As measured, InF3 (R-3c) has a formation enthalpy of -1189.9 kJ/mol (298 K).
Q: What does PBE give for InF3 (Fd-3m)?
A: The formation energy is -2.48 eV per atom.

Q: What does r2SCAN give for ReNbO4Cl4 (Cm)?
A: The volume is 21.7 Å³ per atom.

Q: What does PBE give for W4TaSiB2 (I4/mcm)?
A: The volume is 13.0 Å³ per atom.

Q: What does r2SCAN give for HfCe2B6C3 (P6/mmm)?
A: The net magnetic moment is 0.00 μB per atom.